DFT results

* fcc silver: GGA-PBE K_0 91 GPa; vs lab value: bulk modulus 100 GPa (fcc)
* orthorhombic Cu2 O3 Si1 (#36): GGA-PBE K_0 55 GPa
* tetragonal Cd2 Mg1 N2 (#139): MACE-MPA-0 (machine-learned potential) K_0 96 GPa
* rhombohedral As1 Br1 Mo1 (#160): LDA K_0 60 GPa
* rhombohedral Ag1 Bi1 O2 (#166): r²SCAN K_0 99 GPa
* tetragonal In2 N1 P1 (#115): r²SCAN K_0 94 GPa
* sphalerite-type cadmium telluride, using the HgTe cell parameters: r²SCAN K_0 39 GPa; vs lab value: unstrained CdTe (cubic, F-43m): bulk modulus 42.4 GPa (298 K)
* tetragonal Al1 In2 N3 (#119): MACE-MPA-0 (machine-learned potential) K_0 137 GPa
* trigonal Cd1 Cu5 O6 (#156): MACE-MPA-0 (machine-learned potential) K_0 116 GPa
* L21 MnNi2Sb: r²SCAN K_0 149 GPa
* orthorhombic C1 N3 Ti3 V1 (#38): MACE-MPA-0 (machine-learned potential) K_0 270 GPa
* hexagonal silicon carbide (#194): GFN1-xTB (tight binding) K_0 198 GPa; vs lab value: SiC (cubic, F-43m): bulk modulus 210 GPa (293 K, polycrystal average from single-crystal data)
* tetragonal As1 Mn1 Na1 (#129): PET-OMat-S (machine-learned potential) K_0 40 GPa
* hexagonal Hf1 O9 Pb1 Si3 (#188): MACE-MPA-0 (machine-learned potential) K_0 99 GPa
* tetragonal Ce1 Dy1 Fe2 Si2 (#99): PET-OMat-S (machine-learned potential) K_0 91 GPa
* orthorhombic Al1 As3 Ga1 In1 (#44): PET-OMAD-S (machine-learned potential) K_0 61 GPa
* rock-salt BaS (Fm-3m): GGA-PBE K_0 41 GPa; vs lab value: bulk modulus 55.1 GPa (diamond-anvil powder XRD)
* tetragonal Ca1 O6 Sn2 Sr1 (#123): GGA-PBEsol K_0 159 GPa
* cubic tin nitride (#220): LDA K_0 76 GPa; vs lab value: Sn3N4 (γ, spinel, Fd-3m): bulk modulus 149 GPa (equation of state)
* RbHg4As3 (P4/mmm): PET-OMat-S (machine-learned potential) (remark: doubtful: it relaxed to a cell whose proportions differ from the given one's by over 8%) K_0 31 GPa
* Mn3FeCo12 (P4/mmm): MEAM (force field) K_0 195 GPa
* trigonal Ge1 Se1 Sn2 Te2 (#164): LDA K_0 57 GPa
* cubic Cd3 Li1 (#221): PET-OMat-S (machine-learned potential) K_0 36 GPa
* cubic Si1 Sn1 (#225): GGA-PBEsol K_0 75 GPa
* cubic perovskite SrTaO3: GGA-PBEsol K_0 200 GPa
* half-Heusler HfPtGe (#216): PW91 K_0 151 GPa
* fcc palladium: GGA-PBEsol K_0 205 GPa; vs lab value: bulk modulus 180.8 GPa (298 K, isothermal)
* rhombohedral Cl2 La1 P2 Ta1 (#166): PET-OMat-S (machine-learned potential) K_0 63 GPa
* tetragonal Fe7 Ir1 Mn1 Ni5 (#99): MACE-MPA-0 (machine-learned potential) K_0 180 GPa
* B3N2As (C2/m): GFN1-xTB (tight binding) K_0 130 GPa
* orthorhombic Ag5 Eu1 K1 Pd5 (#35): PET-OMat-S (machine-learned potential) K_0 73 GPa
* tetragonal Cd3 Pt1 Se3 Te1 (#123): PET-MAD-S 1.6 (machine-learned potential) K_0 74 GPa